Simulation summary

rhombohedral KBS2 (R3m) was studied in PET-OMat-S (machine-learned potential), where its minimum optical phonon frequency ω_min at the Γ point (imaginary modes negative) equals -74.10 cm-1.